First-principles data

Formula; Symmetry; Method; Theoretical widest gap near the Fermi level [eV]; Theoretical gap between filled and empty levels [eV]
Rb2Sb2Al2O7; P-3m1; DFT (PBEsol); 3.499; 3.499